Task: estimate the PET-OMat-S (machine-learned potential) result for TaRu2Al (space group P4/mmm) (+3.6% shear strain between [100] and [001]).
Answer: E_strain 6.268 meV atom⁻¹ and tangential stress 3.741 GPa

Q: What does MACE-MPA-0 (machine-learned potential) give for Ta5N6 (space group P6_3/mcm) (+3% biaxial strain in the (10-10) plane)?
A: The E_strain is 34.23 meV atom⁻¹ and the mean biaxial stress (tension positive) is 15.94 GPa.